Calculations on arsenic incorporated on the selenium sublattice in tantalum diselenide in P63/mmc (substitution level 1/16) with PET-MAD-S 1.6 (machine-learned potential) (remark: doubtful: it includes the strain energy of another functional's geometry) yield a substitutional energy of 1.49 eV.
With DFT (PBE), we obtain for hafnium incorporated on the zirconium sublattice in ZrTiCoSi2 in I-4m2 (substitution level 1/5) (remark: doubtful: it includes the strain energy of another functional's geometry) a substitutional energy of 0.16 eV.